Crystal  Method  Remark  Schottky barrier to the conduction band [eV]  Schottky barrier to the valence band [eV]
4H-SiC(0001)–NbGa<sub>3</sub> interface  r2SCAN with HSE06 band edges  this method failed its lab check  0.95  2.19